{"formula": "Cs2TiSe3", "sg": "C2/m", "xc": "hybrid DFT (HSE06)", "calculated minimum direct band gap [eV]": 2.09, "calculated SOC-corrected band gap [eV]": 2.08}
{"formula": "Ga2ZnCu5", "sg": "I4/mmm", "xc": "DFT (r2SCAN)", "average QTAIM atomic volume of Cu [Å^3]": 12.3, "average QTAIM atomic volume of Zn [Å^3]": 11.9, "average QTAIM atomic volume of Ga [Å^3]": 13.4}